DFT results

We ran HSE06 on sulfur at the phosphorus position neighboring sulfur at the phosphorus position in cubic gallium phosphide (charge +1, spin 1/2, about C2v symmetry, nucleus: P with 4 Ga at 2.36 Å, 5.97 Å from the atom with the most spin, mean of 4 alike) (remark: this charge is never the stable one; the isotropic part lacks core polarization) and found that its ³¹P isotropic hyperfine interaction a_iso is 38.9 MHz and its ³¹P dipolar HFC A_dip (A∥ = A_iso + 2A_dip) is 2.30 MHz.